Simulation summary

CaF₂ (bulk) (Fm-3m), etch reaction CaF2(s) + Hhfac(g) → CaF(hfac)(g) + HF(g) by RPBE//r2SCAN+rVV10 (remark: only r2SCAN+rVV10 has a lab check's verdict) → overall reaction energy per atom removed 2.51 eV